Simulation summary

We ran PBEsol on AlGaN2 (No. 156) (biaxially strained by +1% in the (10-10) plane) and found that its cell volume per atom is 11.1 A^3/atom.

We ran PBEsol on CsSrF3 (R-3c) (remark: doubtful) and found that its cell volume per atom is 21.0 A^3/atom.